DFT results

Formula, Case, Method, Remark, Result
"wz-CdSe (P6_3mc) with Ga substituting on 6.25% of the Cd sites, 1.1×10²¹ cm⁻³", "periodic impurity array (q = 0), undoped r2SCAN+rVV10 latt. params., w/o SOC", HSE06 on r2SCAN geometries, not checked against measurements, ΔE of the lowest split CBM level (doped minus undoped) -0.433 eV; unfolded spectral weight of the lowest component of the split conduction band minimum 80 %; energy shift on doping of the second-lowest component of the split conduction band minimum 0.711 eV; spectral weight of the second-lowest CBM-derived level 18 %
InSb (F-43m) with N on 6.25% of the Sb sites (9.0×10²⁰ cm⁻³), "periodic array of neutral dopants, at the undoped r2SCAN+rVV10 lattice, no spin-orbit coupling", TASK on r2SCAN geometries, not checked against measurements; the doped cell's gap is inverted; the doped cell is a semimetal, ΔE of the lowest split CBM level (doped minus undoped) -0.846 eV; unfolded spectral weight of the lowest component of the split conduction band minimum 69 %; energy shift on doping of the second-lowest component of the split conduction band minimum 1.518 eV; spectral weight of the second-lowest CBM-derived level 26 %
Mn-doped 3C-SiC (F-43m) with 3.12% of the C sites substituted (1.5×10²¹ cm⁻³), "neutral dopant array, unrelaxed cell (undoped r2SCAN lattice), site symmetry m, SOC off", r²SCAN, "not checked against measurements; another form is close in energy, and other methods may prefer it", "spin-down (minority) shift on doping of the lowest branch of the split conduction band edge -0.738 eV; minority-spin CB edge spectral weight in the lowest split component 10 %; ΔE_CBM (doped − undoped, 2nd-lowest sublevel, minority spin) -0.385 eV; spectral weight of the second-lowest-energy component of the split conduction band minimum in the minority-spin channel 14 %; doping-induced shift of the third-lowest level into which the conduction band edge splits, minority spin 0.013 eV; SW of the third-lowest conduction-band-edge sublevel, minority spin 29 %"
2H-MoSe2 (P63/mmc) with Si on 2.08% of the Se sites (6.7×10²⁰ cm⁻³), "bulk layered crystal, periodic array of neutral dopants, at the undoped r2SCAN+rVV10 lattice, no spin-orbit coupling", HSE06 on r2SCAN+rVV10 geometries, not checked against measurements, ΔE of the lowest split CBM level (doped minus undoped) -0.048 eV; unfolded spectral weight of the lowest component of the split conduction band minimum 37 %; energy shift on doping of the second-lowest component of the split conduction band minimum 0.042 eV; spectral weight of the second-lowest CBM-derived level 48 %